Calculated properties

When Cs2ThCl6 (space group P-3m1) is calculated with LDA, the TDDFT absorption depth at 30.4 nm is 90.4 nm, the TDDFT absorption depth at 58.4 nm is 12.3 nm, the R(30.4 nm) from TDDFT is 0.48 %, the R(58.4 nm) from TDDFT is 6.7 % and the α⁻¹(30.4 nm)/α⁻¹(58.4 nm) is 7.4. When NaAuSe (space group Cmcm) is calculated with HSE, the calculated lowest direct bandgap is 2.79 eV. We ran HSE on the zinc beryllium chloride ZnBe<sub>2</sub>Cl<sub>6</sub> (space group Ibam, orthorhombic) and found that its calculated band-gap energy is 6.76 eV. We ran HSE on hexagonal LiBH<sub>4</sub> and found that its calculated band-gap energy is 8.14 eV. When the Os-Be compound Os<sub>2</sub>Be (space group I4/mcm, tetragonal) is calculated with GGA-PBEsol, the magnetization M is 0.00 μ_B/atom. When the scandium aluminum carbide ScAl<sub>3</sub>C<sub>3</sub> (space group P6<sub>3</sub>/mmc, hexagonal) is calculated with r2SCAN+rVV10, the formation energy is -0.51 eV/atom. We ran r²SCAN on Li3(N3)Cl2 (space group C2/m) and found that its average volume per atom is 14.5 Å³/atom. We ran r²SCAN on Nb4CoCu (space group P4/mcc) and found that its Allen-Dynes logarithmic average frequency ω<sub>ln</sub> calculated with the r2SCAN functional is 15.5 meV, its defect-free London length λ<sub>L</sub> with the r2SCAN functional is 86 nm, its superconducting coherence length in the clean limit is 17 nm, its spread of SC gap Δ(k) over the FS, r2SCAN is 32 % and its r2SCAN product λ⟨ω²⟩ of EPC constant and mean square phonon frequency is 297 meV². We ran r2SCAN, of the electrons alone, at long wavelengths on Na3TeF (space group Pm-3m) and found that its index of refraction is 1.922 and its birefringence Δn is 0.000. When the barium silver fluoride BaAgF<sub>5</sub> (space group I-4m2, tetragonal) is calculated with HSE, the calculated band-gap energy is 1.88 eV. We ran r2SCAN, for one domain at 0 K on the lithium magnesium zinc phosphide LiMgZn<sub>3</sub>P<sub>3</sub> (space group Cm, monoclinic) and found that its absolute value of the piezoelectric charge constant d<sub>33</sub> along the c axis is 0.7 pC/N. We ran r2SCAN+rVV10, averaged at 300 K on the cesium chromium iodide CsCrI<sub>3</sub> (space group C2/c, monoclinic) and found that its direction-averaged hole mass is 3.33 m_0. When the lithium barium copper silicide Li<sub>3</sub>BaCu<sub>2</sub>Si<sub>2</sub> (space group R-3m, rhombohedral) is calculated with r2SCAN+rVV10, the crystallographic density D<sub>x</sub> is 3.79 g/cm3, the cohesive energy is 3.40 eV/atom and the DOS(E<sub>F</sub>) is 0.214 per eV per atom. We ran PET-OMAD on the calcium silver arsenide CaAgAs (space group P-62m, hexagonal) and found that its (∂P/∂T)_V at 300 K (MLIP) is 3.62 MPa/K. When BiBO<sub>3</sub> (space group R3m, rhombohedral) is calculated with HSE, the calculated lowest direct bandgap is 4.93 eV. We ran r²SCAN on the Pd-Cu-Zn compound Pd<sub>2</sub>CuZn (space group P4/mmm, tetragonal) and found that its formation energy is -0.41 eV/atom. When the yttrium cobalt germanide YCoGe<sub>2</sub> (space group Cmcm, orthorhombic) is calculated with r²SCAN, the formation energy is -0.61 eV/atom. When the lithium rhodium antimonide Li<sub>2</sub>RhSb (space group F-43m, cubic) is calculated with PBEsol, at 300 K with vibrations, the atomic volume at 300 K with phonon contributions (PBEsol) is 15.05 Å³/atom. We ran r²SCAN on MgPd4InAl (space group P4/mmm) and found that its crystallographic density D<sub>x</sub> is 8.56 g/cm3, its cohesive energy is 4.08 eV/atom and its DOS(E<sub>F</sub>) is 0.308 per eV per atom. When the Li-Ag compound LiAg<sub>7</sub> (space group Fm-3m, cubic) is calculated with PBEsol, quasi-harmonic to first order, the orientationally averaged linear TEC α at T = 300 K (GGA-PBEsol) is 18.1 ppm/°C and the average Grüneisen parameter at 300 K (PBEsol) is 2.24. When LiZn2BO4 (space group Pc) is calculated with r2SCAN, averaged at 300 K, the direction-averaged hole mass is 3.14 m_0. When the Li-Mg-Ga compound LiMg<sub>2</sub>Ga (space group I4/mmm, tetragonal) is calculated with r2SCAN, from the optical spectrum, the Drude plasma frequency is 5.69 eV. When Rb<sub>2</sub>Nb<sub>4</sub>O<sub>5</sub>F<sub>2</sub> (space group I4/mmm, tetragonal) is calculated with GGA-PBEsol, the formation energy is -2.45 eV/atom. When Na<sub>2</sub>S<sub>2</sub>O<sub>8</sub> (space group P-1, triclinic) is calculated with r²SCAN, the formation energy is -1.53 eV/atom.